Computed values

tetragonal Cs₂V₄O₉ (I4̄2d)
functional: r2SCAN
calculated direct gap Eg^dir: 1.64 eV

Ag2CdSnSe2S2 (Pc), (010) surface
functional: r2SCAN
remark: on (010), next to Cd and Se
r2SCAN E_act for surface dissociation of H₂ (gas-phase initial state): 1.285 eV
transition-state energy ETS for dissociative adsorption of H₂ (r²SCAN): 1.28 eV
final-state energy for H₂ dissociation onto adjacent sites (r2SCAN): 0.99 eV

SrTb2Se4 (Pnma), (100) surface
functional: r2SCAN
specific surface energy: 0.51 J m-2

triclinic Ag₂₄CoSb₇O₃₂ (P1)
functional: r2SCAN
calculated density: 7.63 g/cm3
energy relative to the most stable decomposition products: 23 meV/atom
E_coh per atom: 3.58 eV atom⁻¹